{"formula": "BiO2SbTe2", "sg": "Cmmm, no. 65", "case": "at 1.5 GPa", "xc": "DFT (PBE)", "longest distance from O to its first shell of neighbours [Å]": 2.290, "change in volume [%]": -2.261}